Simulation summary

Formula  Space group  System  Functional  Remark  Defect formation enthalpy ΔHf [eV]
InGaAl2O6  R3  neutral Al-on-Ga antisite, 40-atom cell, from the pure elements  MACE-MPA-0 (machine-learned potential)  -  -2.84
RuPdSi4  No. 166  neutral palladium self-interstitial, relative to the pure elements, supercell of 24 atoms  DFT (PBE)  -  -0.31
Ge3C  No. 186  neutral copper interstitial defect, supercell size: 32 atoms, chemical potential limit: Ge-rich  PBE+D3  doubtful: it includes the strain energy of another functional's geometry  2.23
rhombohedral CrCl3  No. 148  neutral chlorine vacancy, supercell size: 32 atoms, chemical potential limit: Cl-rich  rev-vdW-DF2  -  2.77
SnSi2C3  No. 156  neutral carbon vacancy (site 4 of 6), relative to the pure elements, supercell of 36 atoms  MACE-MPA-0 (machine-learned potential)  -  2.97
ordered Ga0.25Al0.75N  No. 156  neutral gallium self-interstitial, relative to the pure elements, supercell of 32 atoms  SevenNet-0 (machine-learned potential)  -  7.36
half-Heusler TaRuSb  -  neutral ruthenium-on-antimony antisite, relative to the pure elements, supercell of 24 atoms  PET-OMat-S (machine-learned potential)  -  3.48
ordered NaGa0.5Al0.5O2  No. 7  neutral oxygen vacancy (site 4 of 4), relative to the pure elements, supercell of 32 atoms  SevenNet-l3i5 (machine-learned potential)  -  4.45
Mg3Cd  P63/mmc  neutral Mg-on-Cd antisite, 24-atom cell, Cd-rich  DFT (PBE)  -  0.49
ordered Ga1.5Al0.5O3  No. 8  neutral oxygen self-interstitial, relative to the pure elements, supercell of 30 atoms  SevenNet-0 (machine-learned potential)  -  2.10
YNbB4  No. 47  neutral yttrium-on-niobium antisite, relative to the pure elements, supercell of 24 atoms  DFT-LDA  doubtful: it includes the strain energy of another functional's geometry  0.55
ordered CdSe0.5Te0.5  No. 160  neutral selenium-on-tellurium antisite, relative to the pure elements, supercell of 28 atoms  DFT (PBEsol)  -  -0.42
ordered Hf0.75Ti0.25C  No. 65  neutral hafnium-on-titanium antisite, relative to the pure elements, supercell of 32 atoms  SevenNet-l3i5 (machine-learned potential)  -  -0.41
GaB6As  No. 5  neutral oxygen interstitial defect, relative to the pure elements, supercell of 32 atoms  r2SCAN meta-GGA  -  -1.34
Hf5CN4  No. 166  neutral hafnium vacancy (site 3 of 3), relative to the pure elements, supercell of 30 atoms  PW91  doubtful: it includes the strain energy of another functional's geometry  1.74
RuNiAgAl2  No. 107  neutral nickel-on-ruthenium antisite, relative to the pure elements, supercell of 25 atoms  PET-OMat-S (machine-learned potential)  -  -0.34
SnPtS2Se2  No. 156  neutral tin-on-selenium antisite (next to 3 Pt), relative to the pure elements, supercell of 24 atoms  r2SCAN+D3(BJ)-ATM  -  1.21
HfZr2TiSi8  Cm  neutral Ti-on-Zr antisite, 24-atom cell, from the pure elements  DFT (PBE)  -  0.52
MgZnSSe  P3m1  neutral Mg interstitial, 48-atom cell, from the pure elements  DFT (PBEsol)  -  1.10
W2C  No. 162  neutral tungsten vacancy, supercell size: 27 atoms, chemical potential limit: W-rich  r2SCAN meta-GGA  -  1.43
Ge2Si5  C2/m  neutral Ge-on-Si antisite (site 2 of 5), 42-atom cell, Si-rich  DFT (PBE)  -  -0.05
ordered Ge0.25Si0.75  No. 115  neutral germanium-on-silicon antisite (next to 4 Si), supercell size: 32 atoms, chemical potential limit: Ge-rich  r2SCAN meta-GGA  doubtful: it includes the strain energy of another functional's geometry  0.06
Ti3CoNi4Si4  No. 6  neutral nickel vacancy (site 4 of 4), relative to the pure elements, supercell of 24 atoms  DFT-LDA  doubtful: it includes the strain energy of another functional's geometry  2.59
MnSe  C2/m  neutral Se interstitial, under +2% of biaxial strain in the (11-20) plane, 36-atom cell, Se-rich  PET-OMat-S (machine-learned potential)  -  1.86
ordered Ge0.5Si0.5O2  No. 65  neutral germanium vacancy, +2% biaxial strain in the (001) plane ({001} in the parent tetragonal cell), 24-atom supercell, referenced to the pure elements  SevenNet-l3i5 (machine-learned potential)  -  10.70
YbSi  Cmcm  neutral O interstitial, 32-atom cell, Si-rich  SevenNet-0 (machine-learned potential)  -  -4.53
HfTa3C4  Pm-3m  neutral Ta vacancy, 32-atom cell, from the pure elements  r2SCAN meta-GGA  doubtful  4.37
NbWMo  No. 156  neutral molybdenum vacancy, relative to the pure elements, supercell of 27 atoms  DFT (PBEsol)  doubtful  4.25
ScTiN2  No. 59  neutral nitrogen vacancy (next to 4 Sc and 2 Ti), relative to the pure elements, supercell of 32 atoms  DFT (PBE)  -  3.21
2H-AlN  -  neutral aluminum self-interstitial, supercell size: 48 atoms, chemical potential limit: N-rich  r2SCAN+D4  doubtful: it includes the strain energy of another functional's geometry  13.44
Mg5ZnO6  No. 187  neutral oxygen vacancy (site 1 of 4), relative to the pure elements, supercell of 36 atoms  SevenNet-0 (machine-learned potential)  -  6.38
NiGaS2Br2  No. 25  neutral sulfur vacancy (site 2 of 2), relative to the pure elements, supercell of 24 atoms  r2SCAN meta-GGA  doubtful: it includes the strain energy of another functional's geometry  0.58